First-principles data

Formula; Case; Functional; Remark; Result
clean monoclinic HfO₂(001) slab; "surface Hf atom (bonded to 4 O, and to 2 O of the adsorbate; 0.8 Å below the adsorbate-free surface's top heavy atom) beside reacted acetylacetone (enol) (split into C5H7O2 (on Hf) and H (on O)), surface coverage 0.95 nm⁻²"; PBEsol ΔSCF on r²SCAN+rVV10 geometries; "its lab check passed, but had no case like this; the surface is metastable, as it has a lower form; other products may be lower; less sure for a transition metal in a compound"; Hf 4f7/2 chemical shift referenced to the substrate's own Hf 4f7/2 line 0.01 eV
dried a-SiO₂ with strained, exposed Si atoms and 1.4 free OH groups per nm²; "Hf atom (in C6H16HfN2; bonded to 2 N, and to 3 O of the surface) of reacted Hf(NEtMe)4 (split into C6H16HfN2 (on O and Si) and 2 × C3H8N (on Si)), surface coverage 0.69 nm⁻²"; PBEsol ΔSCF on r²SCAN+rVV10 geometries; "not checked against measurements; one small patch, and a learned potential made the glass; the surface is metastable, as it has a lower form; other products may be lower; less sure for a transition metal in a compound"; Hf 4f7/2 XPS chemical shift vs. Hf bonded to 4 N in TEMAHf vapor 1.18 eV